DFT results

Task: estimate the evGW0@r²SCAN result for orthorhombic BiNS₂F₆ (Cmmm) (+1.5% shear, axes [100] and [010]).
Answer: computed bandgap energy 5.61 eV

Task: estimate the DFT (PBEsol) result for orthorhombic Nb₂MoIrO₈ (Imm2).
Answer: computed bandgap energy 0.00 eV

Task: estimate the r2SCAN meta-GGA result for Ti3Cr2 (R-3m).
Answer: crystallographic density D_x 5.659 g/cm^3, mean NN distance 2.469 Å, unit cell dimension a 4.345 Å, c 13.33 Å and mean distance d_avg of the 8 nearest atoms from the Cr site 2.599 Å

Task: estimate the GW (G0W0 from HSE06) result for Cd2Zn3Se5 (I-4m2).
Answer: computed lowest direct band-gap energy E_dir 2.241 eV

Q: What does HSE12s give for monoclinic ordered Hf₀.₅Ti₀.₅Te₂ (P2/c)?
A: The computed bandgap energy is 0.00 eV.

Task: estimate the MS-PBEl result for cubic CrRu₃ (Pm3̄m).
Answer: density of states within about 0.2 eV of the Fermi energy 0.978 states/eV per atom and Fermi velocity averaged over the Fermi surface 4.586 10⁵ m/s

Q: What does DFT (PBEsol) give for tetragonal Hf₂Ti₃CN₄ (I4mm) (under biaxial strain of -3% in the (110) plane)?
A: The density of states within about 0.2 eV of the Fermi energy is 0.327 states/eV per atom, the strain energy per atom is 42.98 meV/atom and the average in-plane normal stress (+ tensile, − compressive) is -23.67 GPa.

Q: What does MACE-MPA-0 (machine-learned potential) give for trigonal InAl₅NSb₅ (P3m1)?
A: The volume per atom is 27.6 Å³ per atom.